Simulation summary

Mg<sub>3</sub>NiO<sub>4</sub> in Pm-3m, gap: HSE06, wavelength: 589, thickness: 500 by r2SCAN+U with independent particles and HSE06's gap, where absorption reaches 1 per μm (remark: by direct transitions alone, 0.40 eV above the indirect gap) -> photon energy at which the absorption coefficient reaches 1 μm⁻¹ 5.48 eV
Nb<sub>14</sub>S<sub>5</sub>(100) in Pnma by r2SCAN+rVV10 -> electron work function 4.3 eV
Ba<sub>2</sub>ReN<sub>3</sub>(101) in Cmce by r²SCAN -> electron work function 2.0 eV
Pr<sub>3</sub>UN<sub>4</sub> in P2/c by r2SCAN+rVV10 -> G 95 GPa, E 237 GPa